Crystal; Space group; Theory; Calculated E_gap [eV]
hexagonal Ru3Ga; P6_3/mmc; HISS; 0.0